r2SCAN+rVV10 run on unsupported 8-cation-layer (101) slab cleaved from ferroelectric o-ZrO2 (Pca21), polar along c, unpassivated, lateral cell optimized, areas and face polarities as cut (remark: not checked against measurements; the film left that phase as it relaxed, and what it became depends on the search) finished: mean Bader charge of the cations in cation layer 1 from the face the polarization points toward = 2.60 e, mean Bader charge of the cations in cation layer 2 from the face the polarization points toward = 2.65 e, mean Bader charge of the cations in cation layer 3 from the face the polarization points toward = 2.66 e, mean Bader charge of the cations in cation layer 4 from the face the polarization points toward = 2.69 e, mean Bader charge of the cations in cation layer 5 from the face the polarization points toward = 2.67 e, mean Bader charge of the cations in cation layer 6 from the face the polarization points toward = 2.69 e